Relaxed structures from a DFT study of the aqueous cleavage of the Si-Si bond of SiF3-SiH2CH3 (a cluster model of carbon-doped silicon) by OH⁻; 3 further explicit waters

They can include metastable forms and fragments. Learned potentials proposed many of the starting structures.

The reactants' complex (1 C, 3 F, 12 H, 4 O and 2 Si atoms, charge -1, singlet), relaxed in B3LYP-D4 in a continuum of water:
22
pbc="F F F"
C 0.241 -2.659 -0.897
Si 1.655 -2.16 0.218
Si 0.944 -0.617 1.815
F 0.952 -1.395 3.251
F -0.587 -0.117 1.798
F 1.89 0.633 2.185
O -2.625 2.546 -0.059
O 0.795 0.746 -0.29
O -0.233 3.212 0.831
O -1.626 0.623 -1.352
H 0.585 -3.422 -1.614
H -0.143 -1.795 -1.457
H -0.583 -3.088 -0.305
H 2.184 -3.335 0.961
H 2.779 -1.538 -0.524
H 1.49 0.772 -0.964
H -0.078 0.66 -0.781
H -3.007 3.209 -0.653
H -1.167 3.011 0.494
H 0.285 2.452 0.506
H -1.676 0.819 -2.298
H -2.077 1.442 -0.862

The products' complex (1 C, 3 F, 12 H, 4 O and 2 Si atoms, charge -1, singlet), relaxed in B3LYP-D4 in a continuum of water:
22
pbc="F F F"
C -1.097 1.458 0.995
Si -1.218 2.422 -0.6
Si 1.832 -0.855 -0.981
F 1.84 -2.521 -0.695
F 1.841 0.832 -1.293
F 3.094 -1.03 -2.019
O 2.16 -0.593 0.641
O 0.302 -1.934 2.311
O -1.545 -2.139 0.17
O 0.271 -0.989 -1.583
H -1.158 2.139 1.859
H -0.146 0.909 1.052
H -1.921 0.731 1.069
H -2.498 3.18 -0.662
H -0.105 3.397 -0.739
H -2.237 -1.475 0.31
H -0.403 -2.047 1.636
H 2.216 0.344 0.879
H -0.942 -1.734 -0.497
H 1.009 -1.469 1.816
H -0.106 -0.148 -1.885
H -1.188 1.521 -1.785

An intermediate (1 C, 3 F, 12 H, 4 O and 2 Si atoms, charge -1, singlet), relaxed in B3LYP-D4 in a continuum of water:
22
pbc="F F F"
C 2.451 -0.754 0.438
Si 0.823 -1.688 0.414
Si -0.975 -0.664 1.518
F -1.993 -1.967 1.041
F 0.021 0.687 2.054
F -1.295 -0.995 3.105
O -2.055 0.412 0.794
O -2.198 0.115 -1.934
O 0.685 2.628 0.154
O 0.299 1.237 -2.242
H 2.336 0.232 -0.039
H 2.79 -0.592 1.474
H 3.236 -1.309 -0.1
H 1.025 -3.043 1.012
H 0.418 -1.937 -1.002
H -2.262 0.215 -0.953
H -1.807 1.343 0.9
H 0.562 2.123 -0.683
H -2.905 0.672 -2.292
H -0.593 0.813 -2.184
H 0.513 1.973 0.856
H 0.921 0.5 -2.332

An intermediate (1 C, 3 F, 12 H, 4 O and 2 Si atoms, charge -1, singlet), relaxed in B3LYP-D4 in a continuum of water:
22
pbc="F F F"
C -2.013 -2.175 0.016
Si -1.158 -1.119 -1.358
Si -0.812 1.73 1.709
F -2.238 1.168 1.285
F -1.109 2.792 2.858
F -0.299 2.58 0.461
O 1.412 -0.981 0.747
O 1.198 1.24 -1.925
O 3.399 0.483 -0.488
O 0.207 0.648 2.233
H -3.003 -2.573 -0.265
H -2.141 -1.571 0.93
H -1.373 -3.033 0.287
H -1.25 -2.06 -2.559
H -2.289 -0.177 -1.764
H 0.774 -0.987 -0.03
H 0.801 2.013 -1.493
H 0.584 0.487 -1.672
H 2.669 0.855 -1.047
H 3.708 1.227 0.052
H 2.21 -0.513 0.393
H 0.725 -0.033 1.63
